Computed values

We ran rev-vdW-DF2 on the reaction Ni(tmeda)Cl2* → Ni(tmeda)Cl* + Cl* on Ni/Si-terminated NiSi(010) (axes b < a < c) (tmeda: tetramethylethylenediamine) (remark: this method puts whole depositions too far uphill) and found that its reaction energy with each species adsorbed separately is -0.71 eV.

When the reaction Zr(MeCp)(CH3)* → Zr(CH3)* + (MeCp)* on Al-terminated D023-ZrAl3(110) is calculated with rev-vdW-DF2 (remark: this method puts whole depositions too far uphill), the reaction energy with each species adsorbed separately is 1.51 eV.